compound	system	method	remark	result
wet step in which water, helped by H3PO4, hydrolyses the Si-O bond of Si(OH)3-OSi(CH3)3 (silylated oxide or low-k film cluster model) in aqueous solution	explicit solvation by 3 further H2O, 1 mol dm⁻³ etchant, associative mechanism as an alternative to the lowest route found	ωB97M-V/SMD//B3LYP-D4	this method missed its lab check; a structure keeps a stray imaginary mode; the vibrations don't confirm a saddle	activation free energy at 25 °C (largest rise from the reactants or any earlier minimum) 85.0 kJ/mol
the aqueous cleavage of the Si-N bond of Si(NHSiH3)2(OH)-NHSiH3 (a cluster model of silicon nitride) by water (helped by acetic acid)	3 further explicit waters, etchant at 1 mol/L, associative path	LC-ωPBE-D3(BJ)/SMD//B3LYP-D4	this method missed its lab check; ωB97M-V's Si-N barriers are far below those from measured etch rates	activation free energy at 25 °C (largest rise from the reactants or any earlier minimum) 60.2 kJ/mol; log10 of the Eyring rate constant per bond (s⁻¹) at 25 °C and 1 M etchant 2.2
SiF3-SiF3 silicon cluster model with its Si-Si bond oxidized by H2O2 in aqueous solution	3 additional explicit waters, etchant concentration 1 mol L⁻¹, via a stepwise oxidation mechanism, not the lowest route located	ωB97M-V/C-PCM//B3LYP-D4	this method missed its lab check	activation free energy at 25 °C (largest rise from the reactants or any earlier minimum) 23.8 kJ/mol
the aqueous cleavage of the In-As bond of In(OH)2(H2O)-AsH2 (a cluster model of InAs) by OH⁻	1 further explicit water, etchant at 1 mol/L, hydrolysis	PBE0-D3(BJ)/SMD//B3LYP-D4	this method missed its lab check; the metal has fewer neighbors than in many solids, so may react far more easily than its film; the metal may hold too few waters; with so few waters the barrier may be far off; ωB97M-V's barriers on metals are below measured ones	activation free energy at 25 °C (largest rise from the reactants or any earlier minimum) 113.9 kJ/mol; log10 of the Eyring rate constant per bond (s⁻¹) at 25 °C and 1 M etchant -7.2